Simulation summary

monoclinic AgK<sub>2</sub>As<sub>3</sub>Se<sub>6</sub> (P2<sub>1</sub>/c), nitrogen substitutional on selenium, 4e (0.22, 0.09, 0.92)
functional: r²SCAN+rVV10 with HSE06 band edges
transition level above valence band (0/-1): 0.62 eV
transition level below conduction band (0/-1): 1.52 eV

orthorhombic BWO (Pca2<sub>1</sub>), native bismuth interstitial
functional: r²SCAN with HSE06 band edges
remark: further charges may be stable
transition level above valence band (+5/+3): 1.22 eV
transition level below conduction band (+5/+3): 2.14 eV
transition level above valence band (+3/+1): 2.62 eV
transition level below conduction band (+3/+1): 0.73 eV

luzonite-type InGa3P4 (P-43m), C on P's site
functional: HSE06
transition level above valence band (0/-1): 0.06 eV
transition level below conduction band (0/-1): 1.99 eV

Te2O3F2 (P-1), S on F's site, site 2i at 0.18 0.46 0.71
functional: r²SCAN+rVV10 with HSE06 band edges
remark: further charges may be stable
transition level above valence band (+3/+1): 1.38 eV
transition level below conduction band (+3/+1): 3.28 eV
transition level above valence band (+1/0): 1.57 eV
transition level below conduction band (+1/0): 3.09 eV
transition level above valence band (0/-1): 1.79 eV
transition level below conduction band (0/-1): 2.87 eV